formula, symmetry, system, theory, OH adsorption energy (HSE06) [eV]
AlNdO3 perovskite, "R-3c, #167", (11-20) facet, the study of adsorption in HSE06 (starting from r2SCAN's structures), 1.36